First-principles data

| Formula | Symmetry | Case | Theory | Remark | Result |
|---|---|---|---|---|---|
| Mg6Pt5Ag | P2/m | (001) face, 20.5 Å thick layer | GGA-PBEsol | - | surface energy per unit area 1.36 J/m^2 |
| BaPtZn | P63/mmc | (11-20) surface, 8.8 Å film | r²SCAN+SOC | - | N(E) within ~0.2 eV of EF 0.418 states/eV per atom |
| Y2Hf2Ir3 | R-3m | (10-11) face, 11.7 Å thick layer | r²SCAN | - | work function φ 3.26 eV |
| CaSb2F12 | P-1 | two-dimensional (2D) nanosheet, thickness 1 layer | rVV10 | - | electron affinity (EA) 6.13 eV |
| K2Te5 | C2/m | Sb incorporated on the Te sublattice (4-fold site), 1 of 20 replaced | r²SCAN | doubtful: the moment doesn't fit the electron count, so bands are partly filled on this k-mesh | net μ_spin per cell 0.750 Bohr magnetons; maximum local spin moment 0.085 Bohr magnetons |
| CsRbK4O2Cl2 | P4/m | - | r²SCAN | - | computed bandgap 0.97 eV |
| BiSbSeTe2 | R-3m | two-dimensional (2D) nanosheet, number of layers: 3 | HSE06+D3(BJ) | - | computed bandgap 0.71 eV |
| TiIrSi | Pnma | - | revTPSS | doubtful: the average over energy may be far from the value at the Fermi level itself, and can even change the other way | N(E) within ~0.4 eV of EF 0.636 states/eV per atom |
| Sb2Se2Te | R-3m | - | rVV10 | - | computed HOMO-LUMO gap 0.134 eV |
| Ag3Sn4 | C2/m | (001) face, 16.6 Å thick layer | r²SCAN | doubtful | N(E) within ~0.2 eV of EF 0.374 states/eV per atom |
| BaV2P2 | I4/mmm | - | r²SCAN-L | - | N(E) within ~0.4 eV of EF 0.693 states/eV per atom |
| Pd2P | Fm-3m | (111) face, 19.6 Å thick layer | r²SCAN | - | computed bandgap 0.00 eV |
| MgNi2 | Fd-3m | Ag incorporated on the Ni sublattice, 1 of 16 replaced | AM05 | doubtful: it includes the strain energy of another functional's geometry | ΔE_sub 0.72 eV |
| VRh2Pt | Ama2 | (100) surface, 8.6 Å film | MS1 | - | N(E) within ~0.2 eV of EF 0.992 states/eV per atom |
| Sr3Au2Ge2 | C2/m | (001) surface, 14.5 Å film | r²SCAN | - | mean NN distance 2.831 Å; height difference between the highest and lowest nuclei in the film 12.77 Å; minimum interatomic distance 2.476 Å |
| La2Pd4InAl | P-3m1 | Sn incorporated on the In sublattice, 1 of 4 replaced | OFR2 | - | N(E) within ~0.4 eV of EF 0.564 states/eV per atom |
| Fe2NiB | Pnma | - | TASK | - | total magnetic moment per atom 1.30 μB/atom |
| Nb2CSb | R-3m | (11-20) face, 8.2 Å thick layer | r²SCAN+SOC | doubtful: it includes the strain energy of another functional's geometry | surface energy per unit area 1.93 J/m^2 |
| LaRhSiN | P4/nmm | - | GGA-PBEsol | - | average volume per atom 16.1 Å^3/atom |
| Pb2SeTe | I41/amd | (100) surface, 15.7 Å film | SCAN+rVV10 | - | ionization potential (IP) 4.61 eV |
| RuIr3 | P63/mmc | - | TM | - | N(E) within ~0.4 eV of EF 1.097 states/eV per atom |
| SrAuZn | Pnma | - | HSE06 | - | N(E) within ~0.4 eV of EF 0.490 states/eV per atom |
| CsNaPtAs2 | Cmcm | (100) face, 6.8 Å thick layer | HSE06 | - | electron affinity (EA) 0.84 eV |
| YPt3Ga3 | R-3 | Sr substituting for Y, 1 in 4 | r²SCAN | - | ΔE_sub 1.40 eV |
| InAl3N4 | P21 | C substituting for N (site 1 of 4), 1 in 16 | r²SCAN+D3(BJ) | doubtful: it includes the strain energy of another functional's geometry | ΔE_sub 4.74 eV |
| LaPdGeP | P4/nmm | - | PET-OMat-S (machine-learned potential) | - | average volume per atom 21.6 Å^3/atom |
| Y5CuIn4 | P4/mmm | (110) face, 7.4 Å thick layer | WC | doubtful: it includes the strain energy of another functional's geometry | surface energy per unit area 1.12 J/m^2 |
| TiNbAl2 | I-4m2 | Ge substituting for Al (site 1 of 2), 1 in 18 | GGA-PBEsol | - | N(E) within ~0.4 eV of EF 0.661 states/eV per atom |
| N2S3Cl2 | P21 | - | r²SCAN+D4 | - | hole effective mass (harmonic mean over directions) 1.964 m_e |
| Hf2ZrV2Se10 | C2/m | two-dimensional (2D) nanosheet, thickness 1 layer | r²SCAN+D3(BJ) | - | cleaving energy 0.38 J/m^2 |
| PtPdZn4 | - | (100)-cut slab, thickness ≈ 8 Å, indices referred to the ordered cell, Cd substituted for the outermost Zn | rVV10 | - | N(E) within ~0.2 eV of EF 0.361 states/eV per atom |
| ZnAu2F8 | P21/c | Ag incorporated on the Zn sublattice, 1 of 4 replaced | PBE0 | doubtful | computed largest spacing between adjacent energy levels near the Fermi level 3.022 eV |